r²SCAN gives C2Si3 (Imma) an enthalpy of formation of 0.38 eV per atom. MACE-MPA-0 (machine-learned potential) gives Ga2Ba3Ge2 (Immm) an enthalpy of formation of -0.57 eV per atom. SOGGA11 gives Pd3Sb2Sn3 (R-3m) (remark: doubtful: it relaxed to a cell whose proportions differ from the given one's by over 8%) an enthalpy of formation of -0.20 eV per atom. rev-vdW-DF2 gives YZnPSe (R-3m) an enthalpy of formation of -1.10 eV per atom. HSE06 predicts that Pd4Ni4PtFeV2 (P1) (remark: doubtful: the cell isn't fully relaxed) has an enthalpy of formation of -0.37 eV per atom. rev-vdW-DF2 predicts that TlHO (P-1) has an enthalpy of formation of -0.34 eV per atom. In experiments on TlHO (phase not stated), the formation enthalpy is -238.9 kJ/mol (298 K). WC predicts that AgBaAsS4 (I-4) (remark: doubtful: it includes the strain energy of another functional's geometry) has an enthalpy of formation of -0.62 eV per atom. HSE06 predicts that Rh3Ni3Ru2Al8 (P4/mmm) (P4/mmm order with 50% unlike pairs) (remark: doubtful: it includes the strain energy of another functional's geometry) has an enthalpy of formation of -1.03 eV per atom. LDA gives AuC6F5 (Cmcm) (remark: doubtful: it includes the strain energy of another functional's geometry) an enthalpy of formation of -0.68 eV per atom. GGA-PBEsol gives cubic Laves phase Ir2Np an enthalpy of formation of -0.30 eV per atom. GGA-PBEsol gives HgCdSeTe (R3m) an enthalpy of formation of -0.29 eV per atom. GGA-PBEsol gives MnPdHf (I4mm) (remark: not the ground state) an enthalpy of formation of -0.27 eV per atom.